Task: estimate the r2SCAN+rVV10 result for Y2GeSe in I41/amd.
Answer: Im ε_inter at ħω = 3 eV 9.2 and Im ε_inter at ħω = 5 eV 8.0

Task: estimate the r2SCAN result for BaLa2Zn6 in P6/mmm.
Answer: Im ε_inter at ħω = 3 eV 7.3 and Im ε_inter at ħω = 5 eV 7.3